First-principles data

Compound, Symmetry, System, Functional, Remark, "Change in relaxed cleavage energy per bismuth atom (energy of segregation from the crystal to the cleaved surface, negative means embrittlement) [eV]", Relative change in relaxed work of separation with respect to the pure crystal [%]
Al, No. 225, "(111) cleavage through a layer of substitutional Bi on Al sites, 1 Bi per 4 primitive in-plane unit cells (planar density 3.63 × 10¹⁴ cm⁻²), electrically neutral cell, fracture plane between layers initially 2.30 Å apart", r2SCAN, this method missed its lab check; the guests' form in the crystal is probably only metastable, -2.40, -73.7